Compound & Symmetry & Case & Method & Remark & Result & experimental value \\
\hline
triclinic Al$_5$Ga$_3$N$_8$ & P1, triclinic & P1 ordering, 58% unlike pairs & SevenNet-0+D3(BJ) (machine-learned potential) & - & volume 10.8 Å³ per atom & - \\
NbMnPd6 & P4/mmm & - & DFT (PBEsol) & - & lowest optical phonon at the zone centre (negative if imaginary) 89.61 cm⁻¹ & - \\
triclinic TeI & P$\bar{1}$, triclinic & - & r²SCAN+SOC & - & electron effective mass 0.63 electron masses & - \\
tetragonal Pb$_4$ZnSe$_4$Te & I4mm, tetragonal & - & HSE06 hybrid DFT & - & calculated smallest direct gap 1.035 eV & - \\
tetragonal Rb$_2$SBr$_4$ & I4/mmm, tetragonal & - & HSE06 hybrid DFT & - & volume 39.1 Å³ per atom & - \\
tetragonal ZnCdO$_2$ & I$\bar{4}$2d, tetragonal & - & r2SCAN meta-GGA & - & volume 14.0 Å³ per atom & - \\
orthorhombic AgFe$_2$La$_2$ & Cmmm, orthorhombic & - & DFT (PBEsol) & - & formation energy 0.00 eV per atom & - \\
orthorhombic SnPb$_2$S$_3$ & Pmmn, orthorhombic & - & DFT (PBEsol) & - & formation energy -0.52 eV per atom & - \\
Sr2PtIn3Ga4 & P-4m2 & - & HISS & - & volume 23.3 Å³ per atom & - \\
cubic Ir$_7$Cu & Fm$\bar{3}$m, cubic & (001) biaxial strain, ε$_∥$ = -3%, ε$_⊥$ = 0 & OFR2 & - & calculated band gap 0.00 eV & - \\
triclinic C$_{20}$H$_{16}$Cl$_4$Cu$_4$N$_4$ & P$\bar{1}$, triclinic & - & r²SCAN+D3(BJ) & - & lowest optical phonon at the zone centre (negative if imaginary) 37.33 cm⁻¹ & - \\
rhombohedral Zn$_5$Be$_2$S$_4$Se$_3$ & R3m, rhombohedral & - & PET-MAD-S 1.6 (machine-learned potential) & without LO-TO splitting & highest zone-center phonon 577 cm⁻¹ & - \\
Zr4HfVN6 & C2/m & - & DFT (PBEsol) & - & density of states within about 0.4 eV of the Fermi level 0.374 states/eV per atom; shear modulus (Hill average) 89.22 GPa; Young's modulus (Hill average) 226.1 GPa; Poisson's ratio (Hill average) 0.267; longitudinal speed of sound in a polycrystal 6.137 km/s; transverse speed of sound in a polycrystal 3.459 km/s & - \\
tetragonal Au$_2$Mg$_2$Eu & I4/mmm, tetragonal & - & DFT (PBEsol) & - & formation energy -0.63 eV per atom & - \\
orthorhombic Ni$_4$Ru$_5$Nb$_3$ & Pmmm, orthorhombic & -1% isotropic strain within the (100) plane & AM05 & - & density of states within about 0.4 eV of the Fermi level 0.856 states/eV per atom & - \\
trigonal VTiHfTe$_6$ & P3m1, trigonal & +1.6% isotropic strain within the (0001) plane & r²SCAN+D3(BJ) & - & calculated band gap 0.00 eV & - \\
orthorhombic Cu$_3$PtNi & Imm2, orthorhombic & - & r2SCAN meta-GGA & - & volume 12.1 Å³ per atom & - \\
tetragonal Al$_2$Rh$_2$Co & I4/mmm, tetragonal & - & DFT (PBEsol) & - & density 7.995 g/cm³; mean distance to the nearest neighbour 2.516 Å; lattice constant a 3.129 Å; lattice constant c 13.52 Å; mean distance from the Rh site to its 12 nearest neighbours 2.696 Å & - \\
cubic PdSe$_2$ & Fd$\bar{3}$m, cubic & - & BLYP & doubtful: the gap is so narrow that the bands may be crossed or inverted & calculated smallest direct gap 0.501 eV & - \\
trigonal MgCd$_3$S$_3$Te & P3m1, trigonal & at 4 GPa & DFT (PBEsol) & - & calculated band gap 0.24 eV & - \\
Na2UF6 & P321 & - & HSE06 hybrid DFT & - & largest spin moment on one atom 1.687 μB & - \\
MgGeN2 & Cm & - & PBEsol+D3 & doubtful: it includes the strain energy of another functional's geometry & formation energy -0.66 eV per atom & - \\
trigonal ZnCdSr$_2$O$_2$Te$_2$ & P3m1, trigonal & - & DFT (PBEsol) & - & formation energy -1.58 eV per atom & - \\
Co2AuSn & P4/mmm & - & PET-OMat-S (machine-learned potential) & - & elastic constant C44 88.37 GPa; Poisson's ratio (Hill average) 0.312; longitudinal speed of sound in a polycrystal 4.287 km/s; transverse speed of sound in a polycrystal 2.241 km/s; elastic Debye temperature 304.8 K & - \\
Li2SOH2 & P1 & P1 order with 58% unlike pairs & DFT (PBEsol) & - & hole mass (harmonic mean over directions) 1.003 m_e; energy relative to the Pmn21 order 19.03 meV/atom & - \\
21H-SiC & - & +1% isotropic strain within the (0001) plane & HSE06 hybrid DFT & - & calculated band gap 2.46 eV & unstrained SiC (4H, P63mc): band gap 3.26 eV (indirect) \\
trigonal AlGa$_4$BN$_6$ & P3m1, trigonal & - & PET-OMat-S (machine-learned potential) & - & lowest optical phonon at the zone centre (negative if imaginary) 76.22 cm⁻¹ & - \\
tetragonal Au$_3$Ag$_5$ & P4/mmm, tetragonal & - & r2SCAN meta-GGA & - & volume 17.4 Å³ per atom & - \\
tetragonal IrTa$_4$ & I4/m, tetragonal & - & HSEsol & - & calculated band gap 0.00 eV & - \\
Hf5Al & P-62m & - & DFT (PBEsol) & - & volume 20.5 Å³ per atom & - \\
rhombohedral In$_3$ScSr$_2$O$_8$ & R$\bar{3}$m, rhombohedral & - & evGW0@r²SCAN & - & calculated band gap 3.83 eV & - \\
trigonal ZnWV & P3m1, trigonal & +1% isotropic strain within the (11$\bar{2}$0) plane & r2SCAN meta-GGA & - & density of states within about 0.2 eV of the Fermi level 0.751 states/eV per atom; mean Fermi velocity 2.973 10⁵ m/s; energy relative to the unstrained cell 3.458 meV/atom; mean in-plane stress, positive in tension 3.600 GPa & - \\